Computed values

freestanding HfO2 membrane with (100) faces and 6 cation layers, derived from the antipolar orthorhombic Pbca polymorph, orientation given for a 10.0 × 5.2 × 5.0 Å bulk cell, top and bottom each with 1 × (O exchanged for 2 F) per 26 Å² / r2SCAN+rVV10 (remark: not checked against measurements) / surface formation energy (mean of both faces, relative to the crystal and free HF and H2O at 0 K): 0.68 J m-2 / energy with respect to the bulk monoclinic (P21/c) phase and isolated HF and H2O molecules at 0 K: 208.9 meV per cation / total energy of the corresponding bulk phase relative to the bulk m-phase (P21/c): 24.0 meV per cation / reaction energy ΔE_r of the pristine film with HF, releasing H2O, per O replaced by 2 F (negative if favourable): -2.781 eV / abs. face-to-face vacuum-level offset: 0.00 eV / ionization energy shift with respect to the bare film (referenced to the bulk band edge, average of both faces): 1.23 eV
bixbyite In2O3 (Ia-3, #206), N atom occupying an O lattice site complexed with the H interstitial, lowest formation energy configuration for each q / HSE06 (remark: not checked against measurements) / lowest principal value of the force dipole tensor at defect charge q = 0 (positive when it dilates the crystal): 2.7 eV / middle principal value of the elastic dipole tensor P_ij at q = 0 (positive = expands the crystal): 3.6 eV / largest principal value of the elastic dipole tensor in charge state 0 (positive for lattice expansion): 4.9 eV
the reaction Ti(N(CH3)2)(Cp)* → Ti(Cp)* + N(CH3)2* on Si-terminated C49-TiSi2(021) (axes a < c < b) / RPBE//rev-vdW-DF2 (remark: this method puts whole depositions too far uphill) / ΔE_rxn (species adsorbed separately): -0.98 eV
the reaction Al(C2H5)Br* → AlBr* + C2H5* on Al/Sc-terminated Al3Sc(111) / RPBE//rev-vdW-DF2 (remark: this method puts whole depositions too far uphill) / ΔE_rxn (species adsorbed separately): 0.40 eV
bare Ru(0001), N atom (bonded to 2 C, and to Ru of the surface) of intact adsorbed imidazole, coverage 0.99 per nm² / RPBE ΔSCF on r2SCAN+rVV10 geometries (remark: not checked against measurements) / core-level N 1s binding-energy shift (relative to N bonded to 2 C in gaseous imidazole, after adding the adsorbate-free surface's work function): -1.26 eV
bare wurtzite ZnO(10-10), ligand transfer O* + CF4 → O-CF3* + F*, which hands F to a top Zn atom (originally bonded to 3 O), 1.34 nm² cell / rev-vdW-DF2//r2SCAN+rVV10 (remark: not checked against measurements) / adsorption energy before reaction (negative if bound): -0.20 eV / reaction energy from the separated reactants to the product: -1.42 eV
S substituting for Ru at the RuAl(110)/Ti-terminated TiN(111) coincidence interface, area per solute 1.64 nm², supercell with 13:21 surface cells, rotation angle 11.3°, in-plane strains in TiN of 1.7% and -1.2% / r²SCAN (remark: not checked against measurements; an idealized interface, with no sites tried inside the TiN; the conductor would break within itself first) / E_FS^seg, bulk RuAl substitutional site to RuAl fracture surface (negative if bound): -2.83 eV
Sn substituting for Cu at the (211) twin boundary in θ-CuAl2, substituting for Cu 0.5 Å from the boundary plane, one solute atom per 0.74 nm² / r²SCAN (remark: not checked against measurements; a lower, rearranged form isn't counted) / ΔE_seg from a substitutional site in bulk CuAl2 (negative = attractive): -0.31 eV
*C2H2 → *CHC + *H on Mo5Si3(110) (Si-terminated) / harmonic transition-state theory on rev-vdW-DF2 (remark: this method missed its lab check on barriers) / log10 k_fwd (s⁻¹) at 200 °C: -2.2 / log10 k_fwd (s⁻¹) at 300 °C: 0.6 / log10 k_fwd (s⁻¹) at 400 °C: 2.5 / log10 of the reverse rate constant in s⁻¹ at 300 °C, per site at unit coverages: 2.6 / log10 of the reactive sticking probability at 300 °C: 0.0
hexagonal wurtzite AlN(0001) slab between the Nb-terminated (111) surfaces of two NbN electrodes shorted together, 8 cation layers thick, rock-salt NbN strained to match the film, abrupt interfaces, single domain / PBEsol with a finer k-mesh on r2SCAN+rVV10 geometries (remark: the same calculation in r2SCAN+rVV10 missed its lab check; an electrode reconstructed; includes any change in the interface's bonding) / electron barrier change ΔΦ_n upon polarization switching (away from the electrode minus toward it): 0.49 eV
ordered Hf0.5Zr0.5O2 (Pc, #7), Rh atom occupying a Hf lattice site, atomically ordered alloy, global-minimum geometry for each charge state q / HSE06 (remark: the supercell may bias an open shell's anisotropy; not checked against measurements) / variation in defect formation energy with Fermi level at the top of the valence band, charge state +1, isotropic volume change of -1.5%: 15 meV / variation in defect formation energy with Fermi level at the top of the valence band, charge state +1, isotropic volume change of +1.5%: -36 meV / strain-induced shift in formation energy under -2% in-plane biaxial strain on (001), q = +1, E_F = E_VBM: -11 meV / strain-induced shift in formation energy under +2% in-plane biaxial strain on (001), q = +1, E_F = E_VBM: -122 meV / ΔE_f (q = +1, E_F = E_VBM) at -1% strain under uniaxial stress along [100]: 78 meV / ΔE_f (q = +1, E_F = E_VBM) at +1% strain under uniaxial stress along [100]: -89 meV
Al2O3 on cation-terminated In0.5Ga0.5As(001), O atom (bonded to 2 Al at 1.75 Å and 1 In at 2.15 Å; 1.3 Å into the amorphous Al2O3 from the interface) in a stack / r2SCAN ΔSCF on HSE06 geometries (remark: atoms' shifts narrowly missed their lab check; one small model of the interface; the alloy is an ordered stand-in) / ΔBE(O 1s) vs. the amorphous Al2O3 interior mean: -0.60 eV